DFT results

Pd$_6$AgSb (P4/mmm), point defect Li$_{\mathrm{Ag}}$, 1 in 4 by HSE06 → density of states within about 0.4 eV of the Fermi level 0.500 states/eV per atom
ordered Sc$_{0.75}$Ga$_{0.25}$N (C2/m), point defect Ge$_{\mathrm{Ga}}$, 1 in 4 by HSE06 → substitution energy 1.81 eV
Rb$_2$SeF$_4$Br$_2$ (I4/mmm), point defect Se$_{\mathrm{i}}^{0}$, 36-atom cell by HSE06 (remark: doubtful) → calculated widest gap near the Fermi level 2.688 eV, calculated gap between filled and empty levels 2.688 eV
AlB2-type yttrium diboride (P6/mmm), point defect Bi$_{\mathrm{Y}}$, 1 in 8 by rev-vdW-DF2 → density of states within about 0.4 eV of the Fermi level 0.305 states/eV per atom
Ca2Pt3Cu (R-3m), neutral Pt-on-Ca antisite, 24-atom cell by r2SCAN → mean outward shift of the defect site's first shell of neighbours -0.061 Å, largest shift of a host atom 0.242 Å
(100) La$_2$NBi surface (P4/nmm), 4.8 Å film by HSE06 → calculated smallest direct gap 1.133 eV
LaAlTa$_2$O$_8$ (Cm) by r2SCAN → energy of formation -3.26 eV per atom
(010) Cu$_3$O$_2$F$_2$ surface (P2$_1$/c), 6.0 Å film by PBEsol+DMFT → largest lasting moment of a d shell in the paramagnet 0.910 μB, largest instantaneous moment of a d shell 0.962 μB
LiH$_2$N (C2/c), freestanding sheet, 2 layers by HSE06+D3 → ionization potential 5.19 eV
Hf$_2$CN (R3m), point defect Va$_{\mathrm{Hf}}^{0}$ (next to 1 C and 3 N), 28-atom cell by r2SCAN+SOC → density of states within about 0.4 eV of the Fermi level 0.225 states/eV per atom
Ta3W2Mo (P2/m) by EAM (force field) → bulk modulus 239 GPa
uranyl metaborate (C2), freestanding sheet, 2 layers by r2SCAN+D4 → cleavage energy 0.36 J/m²
V$_2$MoRu$_3$ (P4/mmm) by LDA → density of states within about 0.2 eV of the Fermi level 1.031 states/eV per atom
calcium titanate-type magnesium aluminate, point defect Pd$_{\mathrm{Al}}$, 1 in 12 by TASK → calculated widest gap near the Fermi level 4.160 eV, calculated gap between filled and empty levels 0.794 eV
(11-20) CaAg$_2$S$_2$ surface (P-3m1), 4.1 Å film by r2SCAN+SOC → ionization potential 4.85 eV
(101) Sc$_2$HfIn$_3$ surface (P4/mmm), 12.2 Å film by rev-vdW-DF2 → work function 3.81 eV
Mg2Cd2HgSeTe4 (Cm) by MACE-MPA-0+D3(BJ) (machine-learned potential) → shear modulus (Hill average) 12.02 GPa, Young's modulus (Hill average) 32.72 GPa, highest zone-centre vibration of the computed cell 276.6 cm⁻¹, energy of mixing from Cd4HgSeTe4 and Mg4HgSeTe4 in the Imm2 structure 7.041 meV/atom, Poisson's ratio (Hill average) 0.361, longitudinal speed of sound in a polycrystal 3.219 km/s
Sb$_2$Se$_2$Te (R3m), point defect Ni$_{\mathrm{Sb}}$ (next to 3 Se and 3 Te), 1 in 14 by r2SCAN (remark: doubtful: it includes the strain energy of another functional's geometry) → substitution energy 0.59 eV
FePdNi$_2$N (P4/mmm), point defect P$_{\mathrm{N}}$, 1 in 6 by PBEsol+DMFT → largest lasting moment of a d shell in the paramagnet 2.569 μB, largest instantaneous moment of a d shell 2.792 μB
HgZn3Te4 (R3m) by HSE06 → calculated widest gap near the Fermi level 1.212 eV, calculated gap between filled and empty levels 1.212 eV
InGa5TeSe5, neutral Se vacancy (site 1 of 5) in a sheet, 36-atom cell by LDA → electron affinity 4.76 eV
Ba4GeP (Fddd), neutral Ge vacancy, 24-atom cell, from the pure elements by PBEsol → defect formation energy 2.11 eV
Ca6As3O2 (Fmmm) by r2SCAN → density of states within about 0.4 eV of the Fermi level 0.518 states/eV per atom
Ta$_2$NiPd$_{11}$Al$_2$ (I4/mmm) by EAM (force field) → shear modulus (Hill average) 24.59 GPa, Young's modulus (Hill average) 70.03 GPa, highest zone-centre vibration of the computed cell 283.0 cm⁻¹, energy of mixing from TaPd6Al and TaNi6Al in the P4/mmm structure 2.353 meV/atom, Poisson's ratio (Hill average) 0.424, longitudinal speed of sound in a polycrystal 4.077 km/s